Simulation summary

elemental ruthenium (Ru) (P63/mmc, #194), C-Cl pair, with C interstitial and Cl substituting off-center for Ru,, 96-site supercell, C–Cl distance 3.51 Å, no shared host neighbors, C coordinated by 6 Ru and Cl by 3 Ru
functional: r2SCAN meta-GGA
excess relaxation volume of the pair over the two separated defects combined: -0.2 Å³
maximum host-atom displacement: 0.15 angstrom
C Bader charge: -0.85 e
shortest C-Ru interatomic distance: 1.98 angstrom
Cl Bader charge: -0.47 e
shortest Cl-Ru interatomic distance: 2.29 angstrom